Calculated properties

crystal & case & theory & q$_{Bader}$(Mn) [e] & Q$_{Bader}$(ligands, total) [e] & outward displacement of the Mn atom [Å] & shortest bond distance from the Mn atom to the surface [Å] & remaining back-bond count of the Mn atom to the surface \\
\hline
MnCl$_2$ (10-14) & top Mn atom (originally bonded to 5 Cl) carrying 1 PEt3, 1.58 nm² supercell & r²SCAN+rVV10 & 1.36 & 0.16 & 0.32 & 2.47 & 5 \\